DFT results

With DD-RSH-CAM, we obtain for interstitial F in Si2CN4 (space group Aea2) a distance from the F atom to its nearest neighbour, N (charge +1) of 1.37 Å and a distance from the F atom to its nearest neighbour, Si (charge -1) of 1.66 Å.